Simulation summary

compound & symmetry & system & method & remark & result \\
\hline
Mg2Sc & P63/mmc & - & PBEsol & - & density of states within about 0.4 eV of the Fermi level 1.063 states/eV per atom \\
rhombohedral C3 Hf2 N1 Zr2 & R3m, rhombohedral & neutral Vac$_{C}$ (next to 3 Hf and 3 Zr), periodic cell with 32 atoms & PBE & - & density of states within about 0.4 eV of the Fermi level 0.222 states/eV per atom \\
monoclinic ordered Ga$_{0.5}$Al$_{0.5}$ & Pm, monoclinic & neutral Vac$_{Ga}$ (next to 5 Al and 7 Ga), periodic cell with 32 atoms & PBE & - & density of states within about 0.4 eV of the Fermi level 0.367 states/eV per atom \\
CsMn2P2 & I4/mmm & Cu substituting for Mn, 10% Cu & PBEsol & - & density of states within about 0.4 eV of the Fermi level 0.698 states/eV per atom; spin polarisation near the Fermi level -53.73 %; net spin moment of the cell 14.46 μB; largest spin moment on one atom 2.256 μB \\
tetragonal Al2 Au2 Th1 & P4/nmm, tetragonal & La$_{Th}$, with 25% lanthanum & PBEsol & doubtful & density of states within about 0.4 eV of the Fermi level 0.437 states/eV per atom \\
trigonal Al2 C4 Ti3 W3 & P$\bar{3}$m1, trigonal & Zr$_{Ti}$ (6-fold site), with 16.7% zirconium & LDA & - & density of states within about 0.4 eV of the Fermi level 0.413 states/eV per atom \\
orthorhombic C1 Ge1 Si2 & Pmm2, orthorhombic & - & GFN1-xTB (tight binding) & - & density of states within about 0.4 eV of the Fermi level 0.087 states/eV per atom \\
HfTiSi2 & P21/m & - & PBEsol & doubtful: the average over energy may be far from the value at the Fermi level itself, and can even change the other way & density of states within about 0.4 eV of the Fermi level 0.369 states/eV per atom \\